formula; space group; method; result
CaAg2O4; I4_1/a, #88; DFT-HSE06; theoretical least direct gap 2.61 eV
(1 1 0)-oriented Co4Al3Ge surface; Im-3m, #229; DFT-r2SCAN; adsorption energy of whole N2 in r2SCAN -0.71 eV